Simulation summary

Within HSE, CaGeSe₂ in Pm is found to have a calculated Eg (direct) of 1.14 eV. Within HSE, BaHg₂I₂ in P3̄m1 is found to have a calculated Eg of 1.31 eV. As₂BiKMg₄ in P4/mmm was studied in HSE, where its calculated Eg (direct) equals 1.26 eV. Within a sum over the Fermi surface (r2SCAN on LDA's structure, without spin-orbit coupling), C₃LuNTa₃ in P4/nmm is found to have an average plasma frequency of 6.10 eV, a lowest Drude plasma frequency in any crystal direction of 3.75 eV, a highest Drude plasma frequency along any direction of 6.99 eV, a root mean square Fermi velocity of 8.15 10⁵ m/s, a ρ0λ of 11.1 10⁻¹⁶ Ω m² and a resistivity times electron mean free path along the axis where the product is smallest of 8.6 10⁻¹⁶ Ω m². Within r2SCAN+rVV10, LaMgPb in I4/mmm is found to have a total magnetic moment per atom of 0.00 μB/atom. Within HSE06+D3, KBr3 in R-3m is found to have a calculated Eg (direct) of 3.41 eV, a mass density of 3.70 g/cm³ and a decomposition energy (negative if stable) of 53 meV/atom. TeTi in P6̄m2 was studied in r2SCAN+rVV10, where its mass density equals 6.92 g/cm³, its decomposition energy (negative if stable) equals 82 meV/atom, its cohesion energy equals 4.42 eV per atom and its DOS at the Fermi level equals 0.24 per eV per atom. ordered In₀.₅Al₀.₅O in I4̄2d was studied in HSE, where its cell volume per atom equals 15.0 Å³ per atom. Within r²SCAN, Cd₂F₂O₂ in P2₁/c is found to have a cell volume per atom of 12.9 Å³ per atom. Within r2SCAN+rVV10, BaO₆V₂ in C2/m is found to have a mass density of 4.91 g/cm³, a decomposition energy (negative if stable) of 45 meV/atom and a cohesion energy of 6.07 eV per atom. Sc2BeAl in Fm-3m was studied in isotropic Eliashberg theory in r2SCAN, where its isotropic Eliashberg Tc (r2SCAN) equals 0.0 K. Cd₂K₃Sb₃Zn in Cmcm was studied in r2SCAN+rVV10, where its calculated Eg equals 0.72 eV. AcPt₃ in Pm3̄m was studied in r²SCAN, where its mass density equals 16.97 g/cm³, its decomposition energy (negative if stable) equals 249 meV/atom, its cohesion energy equals 5.89 eV per atom and its DOS at the Fermi level equals 0.57 per eV per atom. BaPt₃Se₄ in P4/m was studied in HSE, where its calculated Eg equals 1.52 eV. Within r2SCAN+rVV10, Ag₂Ca₃NaO₆ in Cm is found to have a lowest principal plasma energy of 0.30 eV, a flat-surface solar absorptance of 67 %, a quasi-static Q_LSPR (−ε1/ε2) at 633 nm of 0.00 and an optical reflectance for 633 nm light of 34 %. InLi₂Th in Fm3̄m was studied in r²SCAN, where its mass density equals 7.06 g/cm³, its decomposition energy (negative if stable) equals 90 meV/atom, its cohesion energy equals 3.05 eV per atom and its DOS at the Fermi level equals 0.39 per eV per atom. Within r²SCAN, Li4Cl in I41/amd is found to have a total magnetic moment per atom of 0.00 μB/atom. Al₃C₃Y in P6₃/mmc was studied in r2SCAN+rVV10, averaged at 300 K, where its mean hole effective mass mh* equals 0.37 mₑ. Within r²SCAN, Mg2InO2(BO3) in Pbam is found to have a cell volume per atom of 10.3 Å³ per atom. Br₂ClF in P2₁/m was studied in r2SCAN+rVV10 with independent particles and HSE06's gap, where absorption reaches 1 per μm (remark: 0.30 eV above the gap), where its threshold energy hν for an absorption coefficient of 1 per micron equals 3.46 eV. Within r²SCAN, BBe₂₂Hf₆ in Fm3̄m is found to have a total magnetic moment per atom of 0.00 μB/atom. Within r²SCAN, IrGa3 in P63/mmc is found to have a total magnetic moment per atom of 0.00 μB/atom. Within r2SCAN with spin-orbit coupling, CaGaGeH in P3m1 is found to have a r²SCAN band gap including spin–orbit coupling of 0.71 eV. CaPdPrZn₃ in R3m was studied in a learned potential, quasi-harmonic to first order, on a structure that the potential relaxed and DFT didn't, where its MLIP-predicted CLTE at room temperature, averaged over the three axes equals 19.5 ppm/°C, its mean Grüneisen constant at room temperature using a machine-learned force field equals 1.98, its thermal pressure coefficient at room temperature from a machine-learning potential equals 4.04 MPa/K, its axial thermal expansivity along a at room temperature using a machine-learned force field equals 18.2 ppm/°C, its linear thermal expansivity parallel to b at room temperature (machine-learned force field) equals 18.2 ppm/°C and its axial thermal expansivity (1/c)(dc/dT) at room temperature from an ML potential equals 22.0 ppm/°C.